Calculated properties

r2SCAN ΔSCF gives an In atom (with a share of the trapped electrons; neighbours O at 2.11, 2.15, 2.29 and 2.42 Å; nearest metal Zn at 2.61 Å; 2.18 Å from the defect) at an O vacancy holding one H (charge -1; as H on metal; the missing O was bonded to 1 In, 1 Ga and 1 Zn; nearest metals Zn at 1.5 Å, Ga at 1.9 Å, In at 2.2 Å, Zn at 2.7 Å and In at 3.1 Å) in low-density a-InGaZnO₄ model with ρ = 5.24 g·cm⁻³ (remark: not checked against measurements; a learned potential made the glass; metals trap two of the electrons, and in HSE06 such forms are almost never as stable as charge +1; without the cell's charged background, about 0.2 eV higher per unit of positive charge) an In 3d XPS binding energy shift vs. the mean over In atoms in the defect-free film of -0.32 eV.